[DFT (PBEsol)] AlMg3ScO6 (R3m, #160) (remark: without LO-TO splitting): top zone-centre optical mode = 736 cm-1